Compound  Space group  Case  Method  Remark  Result
β-Si₃N₄(0001) with surface group densities of 6.0 nm⁻² for NH₂ and 6.0 nm⁻² for NH  -  etch step (*N)2(*NH)ZrF + HF(g) → (*N)2ZrF2···*NH2 (HF adding across the Zr-N back bond (to *NH); Zr in place of the reacting Si atom; the site also has a dative bond to *NH), lateral cell size: 1.50 nm²  HSE06-D3(BJ)//r²SCAN+rVV10 with a ωB97M-V cluster correction  not checked against measurements  adsorption energy E_ads before reaction (negative = exothermic) -0.66 eV; reaction energy from separated reactants to product -1.70 eV
non-crystalline Ga₂O₃  -  O atom (neighbours Ga at 1.82 Å (which has 4 O), Ga at 1.84 Å (5 O), Ga at 2.34 Å (4 O); 2.8 Å from the defect) at an O vacancy (charge 0; the missing O was bonded to 3 Ga; nearest metals Ga at 1.7 Å, Ga at 1.7 Å, Ga at 2.1 Å, Ga at 3.1 Å and Ga at 3.2 Å)  r2SCAN meta-GGA  such values missed their lab check; a learned potential made the glass; the sign means little, as η is near 1  nuclear quadrupole coupling constant C_Q of ¹⁷O 4.62 MHz; asymmetry ηQ of the quadrupole coupling tensor 0.86
wurtzite-structure Al₀.₇₅Sc₀.₂₅N containing 8.33 at.% calcium and 8.33 at.% titanium relative to total cations  -  fully relaxed, one Al₂₈Sc₁₂Ti₄Ca₄N₄₈ SQS, uniform switching through the layered hexagonal (P6_3/mmc) structure  r2SCAN meta-GGA  the same calculation in r2SCAN+rVV10 missed its lab check; real films switch at far lower fields  forward-switching intrinsic Ec, from the steepest gradient of the energy–polarization path 14.0 MV/cm; Ec (intrinsic, max. path slope, backward) 11.8 MV/cm
fluorinated rutile-phase SnO₂(110) carrying 4.7 on-top F and 4.7 bridging F per nm²  -  etch step *SnF2 + *O + HF(g) + HF(g) → *SnF2-F + *O-H + HF(g) (HF splitting its H-F bond over SnF2 and O, with a second HF as the proton's relay), Sn site with starting neighbours O 2.02, O 2.02, O 2.03, O 2.03, F 2.08, F 2.08 Å, cell area 1.29 nm²  r²SCAN+rVV10  not checked against measurements; sensitive to the slab's thickness  energy change on co-adsorbing the two unreacted molecules (negative means bound) -0.98 eV; E(separated products) − E(separated reactants) 0.88 eV; ΔE_rxn from isolated reactants to adsorbed products (before desorption) 0.16 eV; desorption energy E_des of the volatile product 0.72 eV
Ge(111), with one F on each top Ge atom  -  etch step (*Ge)2GeF2 + HCl(g) → (*Ge)GeClF2 + *GeH (HCl breaking the Ge-Ge back bond; once the site has reacted with 1 F2), 1.25 nm² cell  HSE06-D3(BJ)//r²SCAN+rVV10  r2SCAN+rVV10 missed its lab check on barriers; an adsorbed atom starts beneath the surface; other bonds change too  activation barrier relative to the adsorbed state 1.30 eV; transition-state energy vs. reactants at infinite separation 1.10 eV; reverse activation barrier, Ea,rev 1.05 eV; max_(i<j) (Ej − Ei) along the reaction path 1.30 eV
formation of CH₃* and OH* from CH₃OH* on ruthenium (0001) precovered with CO at an areal density of 5.9 × 10¹⁴ cm⁻²  -  periodic surface cell of 1.02 square nanometres  harmonic transition-state theory on optB88-vdW//rev-vdW-DF2  the same calculation in rev-vdW-DF2 missed its lab check on clean surfaces' barriers  log10(k1/s⁻¹), forward step, T = 200 °C -4.5; log10(k1/s⁻¹), forward step, T = 300 °C -1.3; log10(k1/s⁻¹), forward step, T = 400 °C 0.9; log10 of the reverse rate constant in s⁻¹ at 300 °C, per site at unit coverages -7.8; decadic logarithm of the reactive sticking coefficient at 300 °C in the absence of blocking by the layer -9.4
polar orthorhombic HfO₂  Pca2₁  V_O-C_O complex, charge +3, at a 3-fold site of O and a 4-fold site of O, C1 symmetry, local vibrational mode: the only one, mainly a stretch of O-C  HSE06 at r²SCAN's lattice  its lab check passed, but had no case like this  harmonic frequency 1093 1/cm
clean Mo(110) surface  -  band of the C-H stretch of CH bonded to two C and Mo (one mode per cell) at the reacting site after the step RuCp2 → Ru(C5H5)* + C5H5*, slab model with a cell area of 1.1 nm²  rev-vdW-DF2  such values missed their lab check in r2SCAN+rVV10; the product may have lower forms  harmonic vibrational frequency 3108 1/cm
pristine wurtzite ZnO(101̄0)  -  surface Zn atom (bonded to 3 O, and to O of the adsorbate; level with the adsorbate-free surface's top heavy atom) beside intact adsorbed EtOH, adsorbed at a surface density of 0.75 × 10¹⁴ per cm²  r²SCAN on r²SCAN+rVV10 geometries  -  initial-state Bader charge of Zn (no core hole) 1.29 e; Bader charge on core-ionised Zn, counting the hole's positive charge 1.88 e
clean Co(0001) surface  -  Si atom (bonded to H and 3 N) of intact adsorbed SiH(NMe2)3, adsorbed at a surface density of 1.19 × 10¹⁴ per cm²  RPBE ΔSCF on r²SCAN+rVV10 geometries  its lab check passed, but had no case like this; at best metastable, as a reacted form is lower  EB(Si 2p3/2) (EF = 0, calibrated to one experimental line) 101.17 eV
wurtzite GaN  -  Be_Ga-B_Ga complex, charge 0, Cs symmetry, local vibrational mode: the 3rd highest of 11  r2SCAN meta-GGA  may lie within the host's longitudinal optical band  harmonic frequency 781 1/cm; harmonic wavenumber ν̃ after ¹¹B → ¹⁰B isotope substitution of the defect boron atom 785 1/cm
HfO₂ in the tetragonal P42/nmc phase with 6.25% tin substitution on the cation sublattice  -  epitaxial constraint: polar phase (001), biaxial strain 0%, orientation of lowest energy for this phase, 1 SQS, Hf₃₀Sn₂O₆₄  DFT (PBEsol)  not checked against measurements; the tetragonal cell is distorted, and is tetragonal only on average  mean electronic dielectric constant 5.10
otherwise clean GaAs(110)  -  reaction AsH3(g) + Cl* → AsH2* + HCl(g) (exchange with a surface group; the molecule's H atom bonds to the surface group's Cl atom, and the rest of the molecule stays on the surface) at a surface Ga atom, a neighbouring As bears H, 1.35 nm² cell  HSE06-D3(BJ)//r²SCAN+rVV10  not checked against measurements  E_ads before reaction (negative = bound) -1.07 eV; energy of reaction between isolated reactants and isolated products 0.74 eV; energy of reaction from isolated reactants to adsorbed products, before any product desorbs 0.33 eV; desorption energy E_des (gaseous product) 0.41 eV
Ni(dmap)2 adsorbed on Al/Ni-terminated NiAl(110) precovered with 11.0 H per nm²  -  1.64 nm² cell, dmap: 1-dimethylamino-2-propoxide  rev-vdW-DF2  -  nearest surface Al distance from adsorbate O 1.84 angstrom; intra-adsorbate C–C bond length 1.52 angstrom; max. Ni-O bond length (adsorbate) 2.03 angstrom; max. C-O bond length (adsorbate) 1.43 angstrom; max. Ni-N bond length (adsorbate) 2.17 angstrom; max. C-N bond length (adsorbate) 1.50 angstrom
α-cristobalite SiO2(101) with 4.9 single silanols per nm²  -  band of the bend of CH bonded to two C and Ru (mixed with the C-C stretch of CH bonded to two C and Ru; the 4th highest in wavenumber of 8 such; 2 modes per cell) at the reacting site after the step Ru(chd)(CO)3 → Ru(chd)(CO)2* + CO (chd = 1,3-cyclohexadiene), 1.6 nm² cell  r²SCAN+rVV10  such values missed their lab check in r2SCAN+rVV10; the product may have lower forms  harmonic freq. (intensity-weighted avg.) 1100 1/cm; harmonic frequency with H replaced by D 818 1/cm
ZrF₄ in the amorphous phase  -  reaction ZrH3* + F* + H2(g) → ZrH4* + HF(g) at a top Zr atom (originally bonded to 6 F), in-plane supercell area: 1.39 nm2  ωB97M-V//r²SCAN+rVV10  not checked against measurements; one site of one small amorphous model  ΔE of ligand uptake 2.06 eV
gas-phase oxidative-addition pathway from Ru(CO)₃ + GeH₄ to RuH(GeH₃)(CO)₃  -  -  r²SCAN-D4//ωB97X-D3(BJ)  the same calculation in ωB97M-V missed its lab check on activation energies  ΔHTS (298 K, singlet, step 2 of 2, vs. separated reactants) -124.7 kJ/mol
SiH3(NMe2) adsorbed on bare diamond(100), with symmetric dimers (2×1)  -  non-dissociative adsorption, θ = 0.99 nm⁻²  r²SCAN+rVV10  this method missed its lab check; a lower magnetic state wasn't used; at best metastable, as a reacted form is lower in r2SCAN+rVV10  adsorption energy (negative if bound) -0.56 eV
F-43m InSb host with selenium incorporated at 6.25% of the antimony lattice positions (9.0×10²⁰ cm⁻³)  -  periodically arranged neutral impurities, cell dimensions from r2SCAN+rVV10 for the undoped crystal, no spin-orbit interaction  LAK on r²SCAN geometries  the same calculation in HSE06 missed its lab check; the sampled k-points may miss some valleys  absorption-edge blueshift for the pristine host with as many added electrons and a uniform compensating background 1.058 eV; optical mass of the pristine host at the same free-electron density with compensating jellium 0.209 mₑ; unscreened Drude plasma energy with the dopants replaced by jellium at the same free-electron density 2.44 eV
reaction Ti(CH2)(CH3)Cp2* → Ti(CH3)Cp2* + CH2* on Si-terminated TiSi(210) (axes b < c < a)  -  -  optB88-vdW//rev-vdW-DF2  this method puts whole depositions too far uphill  ΔE of reaction with adsorbates at infinite separation -0.09 eV
clean (110) facet of RuO₂  -  ordered monolayer of the thiol C4H10S (R-SH → RS* + H*, R = butyl, H* on a surface anion), grafting density 3.4 molecules/nm², 2 per simulation cell  r²SCAN+rVV10 on rev-vdW-DF2 geometries  this kind of calculation missed its lab check; r2SCAN+rVV10's magnetism here may be an artefact; such changes were mostly too negative; without spin, though the layer may be magnetic  work function shift ΔΦ on coating -0.75 eV
diamond cubic Si  Fd3̄m  S_Si-As_Si complex, Cs configuration, almost trigonal C3v, q = 0  RPBE at r²SCAN's lattice  -  average S–Si bond length (3 bonds of the defect S, 64-site supercell, single k-point) 2.302 angstrom
P21/c monoclinic phase of Hf₀.₅Zr₀.₅O₂ with Y dopants on 3.12% of cation sites and P co-dopants on 3.12%  -  zero stress, one Hf₁₅Zr₁₅YPO₆₄ special quasirandom structure (SQS)  DFT-LDA  -  mean static k value at fixed strain 18.4; lowest principal static κ at fixed strain 15.5; middle principal static relative permittivity at fixed strain 19.2; largest principal low-frequency dielectric constant, clamped (fixed strain) 20.6
tetragonal SrTiO₃  -  Co_Ti defect, charge 0, spin 1/2, about C1 symmetry, nucleus: Co with 6 O at 1.82 to 1.95 Å, part of the defect and with the most spin  HSE06 hybrid DFT  transition-metal guests' couplings missed their lab check; some of the distortion may be the host's own; the orbital term is left out, and may be large  principal component of A(⁵⁹Co) with the smallest absolute value 47.9 MHz; ⁵⁹Co principal hyperfine coupling constant (second largest in magnitude) 88.4 MHz; largest-magnitude principal value of the ⁵⁹Co hyperfine tensor -475 MHz; core-polarization contribution to the isotropic hyperfine coupling of ⁵⁹Co -265 MHz